formula, space group, case, theory, remark, result
SrZn2P2, P-3m1, at 6 GPa, r²SCAN, -, hole mass (harmonic mean over directions) 0.237 m_e
KAgAcScSe4, P2/m, -, r²SCAN+SOC, doubtful, hole mass (harmonic mean over directions) 0.481 m_e
Cd3Zn2S4Se, R3m, -, WC, -, hole mass (harmonic mean over directions) 0.314 m_e
SrPb3S4, Pm-3m, -, LDA (VWN), doubtful: the gap is so narrow that the bands may be inverted, hole mass (harmonic mean over directions) 0.116 m_e
Rb3GaH6, Fm-3m, -, GGA-PBEsol, doubtful, hole mass (harmonic mean over directions) 1.484 m_e
Na4SiCN4, C2/m, -, r²SCAN, doubtful, hole mass (harmonic mean over directions) 2.180 m_e
ScSb3STe5, Pm, -, r²SCAN+D3(BJ), -, hole mass (harmonic mean over directions) 0.238 m_e
AlGa3Sb3As, Pm, -, HSE, -, hole mass (harmonic mean over directions) 0.129 m_e
Ga3PAsSb, Imm2, -, r²SCAN, -, hole mass (harmonic mean over directions) 0.119 m_e
Sn2Bi2Te2S3, Cm, -, AM05, doubtful: the gap is so narrow that the bands may be inverted, hole mass (harmonic mean over directions) 0.170 m_e
CdIn4P4Se, R3m, -, r²SCAN, -, hole mass (harmonic mean over directions) 0.189 m_e
Ba2YSbO6, R-3, -, HSE, doubtful, hole mass (harmonic mean over directions) 1.346 m_e
Ga4AlP5, I-4, -, r²SCAN, -, hole mass (harmonic mean over directions) 0.255 m_e
SrLaPSe, R3m, -, TASK, -, hole mass (harmonic mean over directions) 0.835 m_e
K4BeBi2, R-3m, -, HLE16, doubtful, hole mass (harmonic mean over directions) 2.567 m_e
LiSrCuCl6, P312, -, HISS, -, hole mass (harmonic mean over directions) 1.072 m_e; largest spin moment on one atom 0.869 μB
Lu2Si2Se7, C2/m, -, r²SCAN, -, hole mass (harmonic mean over directions) 0.552 m_e
GaAlPSb, Pmm2, -, r²SCAN, -, hole mass (harmonic mean over directions) 0.196 m_e
AgBO2, I-42d, -, r²SCAN+D4, doubtful, hole mass (harmonic mean over directions) 2.311 m_e
Sr2Ca2MgCdAs2Sb2, Cm, -, r²SCAN, -, hole mass (harmonic mean over directions) 0.403 m_e; highest zone-centre vibration of the computed cell 266.5 cm⁻¹; energy of mixing from SrCaMgAsSb and SrCaCdAsSb in the Cmc21 structure 0.143 meV/atom
LiCuHgSiS4, I-4, -, HSE, doubtful, hole mass (harmonic mean over directions) 2.389 m_e
Au2CaSnSe2Te2, C2, -, r²SCAN, -, hole mass (harmonic mean over directions) 0.831 m_e
KNa2P, Fm-3m, -, DFT-LDA, -, hole mass (harmonic mean over directions) 0.317 m_e; shear modulus (Hill average) 17.99 GPa; Young's modulus (Hill average) 44.72 GPa; elastic constant C11 48.15 GPa; elastic constant C12 19.40 GPa
LiLuSi2O6, R-3, -, r²SCAN+D3(BJ)-ATM, -, hole mass (harmonic mean over directions) 1.704 m_e; highest zone-centre vibration of the computed cell 822.8 cm⁻¹
SrSnBr6, Fm-3m, -, GGA-PBEsol, doubtful, hole mass (harmonic mean over directions) 1.609 m_e
PtSeO4, I-4, -, optB86b-vdW, doubtful, hole mass (harmonic mean over directions) 2.841 m_e
CdSnO3, Cmcm, -, N12, -, hole mass (harmonic mean over directions) 2.754 m_e
CdZn4Te5, Imm2, -, GGA-PBEsol, -, hole mass (harmonic mean over directions) 0.201 m_e; shear modulus (Hill average) 21.59 GPa; Young's modulus (Hill average) 56.33 GPa; Poisson's ratio (Hill average) 0.305; longitudinal speed of sound in a polycrystal 3.647 km/s
CdZn6O7, R3m, -, r²SCAN, -, hole mass (harmonic mean over directions) 0.619 m_e
Zn2InGa3O8, R-3m, -, GGA-PBEsol, doubtful: two programs disagree under PBEsol, hole mass (harmonic mean over directions) 1.885 m_e
Cd3HgZn2Te3Se3, Cm, -, GGA-PBEsol, doubtful: the gap is so narrow that the bands may be inverted, hole mass (harmonic mean over directions) 0.087 m_e
Cu2InAlO4, C2/m, -, LDA+U, doubtful, hole mass (harmonic mean over directions) 2.496 m_e